DFT results

A slab cut parallel to the (10$\bar{1}$0) plane of Ca$_{3}$PtAl$_{3}$Sn$_{2}$ (approximately 12 Å thick, indexed in the ordered unit cell, with Li on the outermost Ca sites) was studied in PBEsol, where its work function equals 4.20 eV.